We ran r²SCAN on tetragonal TiV$_{5}$Sb$_{2}$ (space group P-4m2, #115) and found that its phonon-limited basal-plane resistivity at 300 K is 104.6 μΩ cm, its e-ph resistivity at 300 K (I ∥ c) is 83.78 μΩ cm, its electron-phonon mass enhancement parameter λ is 0.715 and its electronic mean free path ℓ at 300 K is 1.722 nm.
We ran r²SCAN on tetragonal CaY$_{4}$ (space group I4/m, #87) (remark: doubtful) and found that its phonon-limited basal-plane resistivity at 300 K is 144.4 μΩ cm, its e-ph resistivity at 300 K (I ∥ c) is 93.66 μΩ cm, its electron-phonon mass enhancement parameter λ is 0.831 and its electronic mean free path ℓ at 300 K is 1.325 nm.
When rhombohedral Zr$_{3}$C$_{2}$ (space group R-3m, #166) is calculated with r²SCAN, the phonon-limited basal-plane resistivity at 300 K is 18.26 μΩ cm, the e-ph resistivity at 300 K (I ∥ c) is 38.09 μΩ cm, the electron-phonon mass enhancement parameter λ is 0.200 and the electronic mean free path ℓ at 300 K is 9.974 nm.
When tetragonal V$_{2}$ZnCu (space group P4mm, #99) is calculated with GGA-PBEsol (remark: doubtful: the k-mesh, or the interpolation on it, may be too coarse), the phonon-limited basal-plane resistivity at 300 K is 28.55 μΩ cm, the e-ph resistivity at 300 K (I ∥ c) is 104.4 μΩ cm, the electron-phonon mass enhancement parameter λ is 0.883 and the electronic mean free path ℓ at 300 K is 2.154 nm.
When PdAu2In (space group P4/mmm) is calculated with r²SCAN, the phonon-limited basal-plane resistivity at 300 K is 11.97 μΩ cm, the e-ph resistivity at 300 K (I ∥ c) is 17.10 μΩ cm, the electron-phonon mass enhancement parameter λ is 0.489 and the electronic mean free path ℓ at 300 K is 8.051 nm.
When hexagonal V$_{2}$CSn (space group P6$_{3}$/mmc, #194) (lattice parameters set to V$_{2}$CGe values) is calculated with GGA-PBEsol, the phonon-limited basal-plane resistivity at 300 K is 14.74 μΩ cm, the e-ph resistivity at 300 K (I ∥ c) is 25.82 μΩ cm, the electron-phonon mass enhancement parameter λ is 0.348 and the electronic mean free path ℓ at 300 K is 6.483 nm.
We ran r²SCAN on hexagonal Ru$_{5}$Cu$_{3}$ (space group P-6m2, #187) (lattice parameters set to Ru$_{5}$Pt$_{3}$ values) and found that its phonon-limited basal-plane resistivity at 300 K is 14.90 μΩ cm, its e-ph resistivity at 300 K (I ∥ c) is 33.97 μΩ cm, its electron-phonon mass enhancement parameter λ is 0.557 and its electronic mean free path ℓ at 300 K is 4.587 nm.
When tetragonal Ti$_{2}$GaSb$_{3}$ (space group P-4m2, #115) is calculated with r²SCAN, the phonon-limited basal-plane resistivity at 300 K is 25.24 μΩ cm, the e-ph resistivity at 300 K (I ∥ c) is 140.1 μΩ cm, the electron-phonon mass enhancement parameter λ is 0.371 and the electronic mean free path ℓ at 300 K is 6.922 nm.